Simulation summary

1. amorphous InGaZnO4 (cooled at 270 K/ps), Ga atom (bonded to 4 O; 2.96 Å from the defect) at an O vacancy holding one H (charge +1; as H on metal; the missing O was bonded to 2 In and 1 Zn; nearest metals Zn at 1.9 Å, In at 2.1 Å, In at 2.3 Å, Ga at 3.2 Å and Ga at 3.3 Å): r²SCAN (remark: such values missed their lab check; a learned potential made the glass) NQCC C_Q for Ga-71 -13.9 MHz, electric field gradient asymmetry parameter 0.57